Computed values

With DFT (r2SCAN), we obtain for BaZr2As (space group Cmcm) (remark: the magnetic order is undecided) a largest atom-resolved magnetic moment of 0.05 Bohr magnetons, a saturation magnetisation μ_0M_s of 0.04 T and a magnitude of the spin polarization at the Fermi level of 9 %.